Simulation summary

Crystal; Space group; Theory; Result
palladium(II) sulfate; C2/c; HSE06; calculated band gap 3.2 eV
carbon in Al10Ga26N36; -; VASP (PBE); "level above the valence edge 0.5734 eV; log10 of the hole capture coefficient -5.47 cm³/s; DLTS peak temperature 248 K; radiative electron capture coefficient 1.21 10⁻¹³ cm³/s"